Calculated properties

trigonal Mo3S5Se (space group P3m1)
functional: r2SCAN+D3(BJ)
effective mass of electrons: 0.63 m₀

InAl7As5Sb3 (space group R3m)
functional: r²SCAN
effective mass of electrons: 0.11 m₀

tetragonal CsKNa2Te2 (space group P4mm)
functional: HSE
effective mass of electrons: 0.25 m₀

SnCdHgZnS4 (space group Pm)
functional: r²SCAN
effective mass of electrons: 0.57 m₀

trigonal Ba2CdH6 (space group P-3m1)
functional: GGA-PBEsol
effective mass of electrons: 0.35 m₀

tetragonal SrAg2Se2 (space group I4/mmm)
functional: N12
effective mass of electrons: 0.08 m₀

Na2TiF6 (space group P-62m)
functional: r²SCAN
effective mass of electrons: 2.64 m₀

monoclinic Au2Al2STeSe2 (space group C2)
functional: vdW-DF-cx
effective mass of electrons: 0.21 m₀

hexagonal RbAgSe (space group P63/mmc)
functional: GGA-PBEsol
remark: doubtful: the gap is so narrow that the bands may be inverted
effective mass of electrons: 0.05 m₀

rhombohedral LiCaTeI (space group R3m)
functional: PBEsol+D3(BJ)
remark: doubtful
effective mass of electrons: 0.79 m₀

tetragonal Cs2HfCl4Br2 (space group I4/mmm)
functional: r²SCAN
remark: doubtful
effective mass of electrons: 1.83 m₀

orthorhombic sodium hydrogen selenide (space group Amm2)
functional: AK13
effective mass of electrons: 0.80 m₀

rhombohedral Ca2HgO3 (space group R-3m)
functional: GGA-PBEsol
effective mass of electrons: 0.80 m₀

orthorhombic FrK3F4 (space group Cmmm)
functional: r²SCAN
effective mass of electrons: 0.46 m₀

Ag4Sn2Se3STe2 (space group P1)
functional: HSE
effective mass of electrons: 0.11 m₀

Ba4Cd2Sb3P (space group Cm)
functional: r²SCAN
effective mass of electrons: 0.77 m₀

monoclinic K2TeSOF4 (space group Cm)
functional: HSE
effective mass of electrons: 0.93 m₀

monoclinic Rb2KTlBr4 (space group P2/m)
functional: DFT-LDA
effective mass of electrons: 0.51 m₀

rhombohedral CsLuSTe (space group R3m)
functional: r²SCAN
effective mass of electrons: 0.45 m₀

tetragonal K4InI5 (space group I4/m)
functional: r²SCAN
effective mass of electrons: 0.45 m₀

triclinic Na3LiH4Te4 (space group P1)
functional: DFT-LDA
effective mass of electrons: 0.38 m₀

monoclinic BaSr3Mg2Sb2As2 (space group Cm)
functional: GGA-PBEsol
remark: doubtful: two programs disagree under PBEsol
effective mass of electrons: 0.34 m₀

tetragonal Al3AsSb2 (space group I-4m2)
functional: WC
effective mass of electrons: 0.13 m₀

tetragonal ZnTl2Se4 (space group I-42m)
functional: r²SCAN
effective mass of electrons: 0.07 m₀